Crystal  Functional  Ge-H bond length in the first product (bond formed by the reaction) [Å]  MBO(Ge–H) for the new bond in the first product  Hirshfeld stockholder charge on the first product's germanium atom [e]  Length of the new hydrogen–chlorine bond in the second reaction product [Å]  Second-product Mayer bond order for the newly created H–Cl bond
the gas-phase protolysis GeH2Cl2 + H2 → GeH3Cl + HCl  ωB97X-D3(BJ)  1.53  0.95  0.33  1.28  0.99